Simulation summary

r2SCAN run on LaCu2InGe (space group No. 129) finished: V/N = 20 Å³/atom
r2SCAN run on AcIrSbO (space group No. 129) finished: nearest-neighbour Ac–O distance = 2.48 Å, nearest-neighbour Ir–Sb distance = 2.61 Å
r²SCAN+U run on Pb2MnNpO6 (space group P21/c) finished: V/N = 14 Å³/atom
r2SCAN run on BiCuSnS4 (space group No. 74) finished: wavelength of the reflectance dip = 700 nm, R_min at the reflectivity dip = 28 %
r2SCAN run on Ba3Pd3Sn (space group Cmcm) finished: ⟨q_Bader⟩(Ba) = 1.15 e, ⟨q_Bader⟩(Pd) = -0.99 e, ⟨q_Bader⟩(Sn) = -0.49 e
r2SCAN run on La3YS4 (space group No. 65) finished: absorption cross section per particle volume (C_abs/V) for a small sphere immersed in water, 400 to 700 nm = 52 μm²/μm³, absorption cross section per particle volume (C_abs/V) for a small sphere immersed in water, 700 to 1350 nm = 8.0 μm²/μm³
r²SCAN+U+rVV10 run on K2NiI2Br2 (space group No. 69) finished: formation energy per atom = -1.1 eV/atom
r²SCAN+rVV10 run on La3C2Br3 (space group No. 20) finished: partial DOS of La 5d states at EF per eV and La atom = 0.22, partial DOS of La 4f states at EF per eV and La atom = 0.041, partial DOS of C 2p states at EF per eV and C atom = 0.048, partial DOS of Br 4p states at EF per eV and Br atom = 0.009
r2SCAN run on Zr5Zn3In (space group No. 193) finished: intraband plasma frequency = 2.04 eV, RMS Fermi velocity = 2.06 ×10⁵ m/s, ρ0λ product = 28.0 ×10⁻¹⁶ Ω m², ωp,min = 1.45 eV, largest principal value of ωp = 2.88 eV, ρλ product along the best axis = 14.8 ×10⁻¹⁶ Ω m²
r2SCAN run on YCu4Au8 (space group No. 139) finished: formation energy per atom = -0.3 eV/atom
r2SCAN run on PaCo2Ir (space group P4/mmm) finished: unscreened free-carrier plasma energy ħω_p = 5.07 eV, lowest of the three principal unscreened plasma energies = 5.00 eV, energy of the lowest plasmon mode = 16.19 eV, solar absorptance of an opaque sample = 46 %, visible light transmittance of a 10 nm film = 15 %, energy width ΔE of the hyperbolic window = 0.00 eV
r²SCAN+U run on Rb5LiNiSi2O8 (space group No. 15) finished: C46 = -5.5 GPa
r²SCAN+U+rVV10 run on FePtBr6 (space group No. 15) finished: average electron effective mass = 3.10 mₑ
r2SCAN run on YRu3Si2 (space group No. 191) finished: wavelength of the reflectance dip = 440 nm, R_min at the reflectivity dip = 40 %
r2SCAN run on Y2WCrSi2C (space group No. 8) finished: average Bader volume of Y = 14.8 Å3, average Bader volume of W = 18.7 Å3, average Bader volume of Cr = 12.2 Å3, average Bader volume of Si = 21.4 Å3, average Bader volume of C = 14.6 Å3
r²SCAN+rVV10 run on YHBrCl (space group No. 160) finished: average electron effective mass = 1.80 mₑ